Calculations on Ti2WAl5 (space group P4/mmm, No. 123) with r2SCAN yield a density of states within about 0.2 eV of the Fermi level of 0.473 states/eV per atom, a shear modulus (Hill average) of 75.51 GPa, a Young's modulus (Hill average) of 190.7 GPa, an elastic constant C11 of 190.8 GPa, an elastic constant C12 of 142.0 GPa and an elastic constant C13 of 80.40 GPa.